| compound | space group | system | theory | mean density of states in a window of roughly ±0.2 eV centred on EF [states/eV per atom] |
|---|---|---|---|---|
| Ti4MoSi3 | Cmmm | at 6 GPa | PBEsol | 0.863 |